## Ca5SbP2 [Fmmm]
r2SCAN+SOC results
electronic density of states near the Fermi level (within about 0.4 eV): 0.272 states/eV per atom

## magnetite (Fe₃O₄) [Fd3̄m], Cl(Fe) center (4-fold site), on 1 of 12 sublattice sites
GGA-PBEsol results
remark: doubtful: the cell isn't fully relaxed
electronic density of states near the Fermi level (within about 0.4 eV): 0.794 states/eV per atom
spin polarization near the Fermi level: -73.15 %
total spin magnetic moment of the cell: 28.67 μB
largest on-site spin moment: 3.623 μB

## MoWFe4Pt6 [I4/mmm]
EAM (force field) results
G_H: 49.55 GPa
isotropic Young's modulus in the Voigt–Reuss–Hill (VRH) scheme: 137.6 GPa
frequency of the highest optical mode at Γ in the computed cell: 223.5 cm^-1
enthalpy of mixing ΔH_mix from the P4/mmm end members MoFe₂Pt₃ and WFe₂Pt₃: 0.400 meV atom⁻¹
polycrystalline Poisson's ratio ν (Hill average): 0.388
longitudinal acoustic velocity (polycrystalline average): 4.038 km/s

## NbPt₃, slab model of the (100) surface, ~9 Å thick, outermost Pt replaced by Ni
WC results
electronic density of states near the Fermi level (within about 0.2 eV): 0.716 states/eV per atom

## Cs3NbO8 [I-42m], neutral O vacancy (site 1 of 2), 24-atom cell, from the pure elements
SevenNet-l3i5 (machine-learned potential) results
formation energy E_f: -0.2 eV

## Cu₃Sn [I4/mmm], neutral Cᵢ center, 32-site supercell
HISS results
electronic density of states near the Fermi level (within about 0.4 eV): 0.214 states/eV per atom

## Ta₂RuNi₅ [Cmmm]
r²SCAN results
electronic density of states near the Fermi level (within about 0.4 eV): 0.484 states/eV per atom
G_H: 120.1 GPa
isotropic Young's modulus in the Voigt–Reuss–Hill (VRH) scheme: 310.5 GPa
polycrystalline Poisson's ratio ν (Hill average): 0.293
longitudinal acoustic velocity (polycrystalline average): 5.703 km/s
transverse wave speed c_T in a polycrystalline solid: 3.086 km/s

## MgAuAg₃ [Cmcm]
HSE results
computed bandgap: 0.0 eV

## Cd₃SnSe₄ [I4̄2m]
GGA-PBEsol results
computed bandgap: 0.9 eV

## TiHfTaSe6 [P3m1], neutral Se vacancy (site 2 of 6), 36-atom cell
rev-vdW-DF2 results
electronic density of states near the Fermi level (within about 0.4 eV): 0.468 states/eV per atom

## SrPtZn(101̄0) [P6̄2m], t_film = 18.8 Å
r2SCAN+SOC results
WF: 2.2 eV

## TiSi₃C₄(010) [Cm], t_film = 6.3 Å
GGA-PBEsol results
surface energy: 2.3 J/m2

## Ti₄Co₅Cu [P4/mmm]
HSE results
computed bandgap: 0.0 eV

## CaZn₃Al [I4mm]
r²SCAN results
electronic density of states near the Fermi level (within about 0.4 eV): 0.394 states/eV per atom

## In₄Ga₃As₂Sb₅ [P1], neutral V(In) center (site 2 of 4), 28-site supercell, all Δμ = 0 relative to the elemental phases
HSE results
remark: doubtful: it includes the strain energy of another functional's geometry
formation energy E_f: 0.5 eV

## SrVZnF₆(112̄0) [P312], t_film = 10.8 Å
r²SCAN results
computed bandgap: 1.2 eV

## Au₄In₃Sb [Pmm2], Hg(Au) center (next to 2 Au, 3 In and 4 Sb), 25% Hg doping
N12 results
electronic density of states near the Fermi level (within about 0.4 eV): 0.383 states/eV per atom

## Ti2W3N5 [P-6m2], neutral W vacancy (site 1 of 2), 40-atom cell
SCAN+rVV10 results
electronic density of states near the Fermi level (within about 0.4 eV): 0.348 states/eV per atom

## Mn₄CoAl₅ [P4/mmm]
GGA-PBEsol results
transverse wave speed c_T in a polycrystalline solid: 4.164 km/s
Debye temperature (elastic): 593.5 K

## Ti3Se4 [P63/m], Hf substituting for Ti, 1 in 12
r2SCAN+SOC results
remark: doubtful: it includes the strain energy of another functional's geometry
substitution energy E_sub: 0.0 eV

## CrPd8 [I4/mmm], (100) surface, 8.2 Å film
GGA-PBEsol results
remark: not the ground state
surface energy: 2.1 J/m2

## Rb₃Na₂AuSb₂ [R3̄m], Sn(Sb) center, on 1 of 8 sublattice sites
GGA-PBEsol results
remark: doubtful
total spin magnetic moment of the cell: 0.499 μB
largest on-site spin moment: 0.088 μB

## PtAgCu₂ [P4/mmm]
r2SCAN+SOC results
electronic density of states near the Fermi level (within about 0.2 eV): 0.351 states/eV per atom
mean Fermi speed: 7.566 10⁵ m/s

## keatite (SiO₂), Ir(Si) center (site 1 of 2), on 1 of 12 sublattice sites
r2SCAN+rVV10 results
total spin magnetic moment of the cell: 3 μB
largest on-site spin moment: 1.462 μB